DFT results

Within HSE06 on r²SCAN geometries, an O atom (bonded to 2 Ga and 1 Zn at 1.87 to 2.07 Å) in underdense amorphous InGaZnO4 of density 5.24 g/cm³ (quenched sample no. 5, free of defects) (remark: such values missed their lab check; a learned potential made the glass) is found to have a ¹⁷O quadrupolar coupling constant C_Q of 5.01 MHz.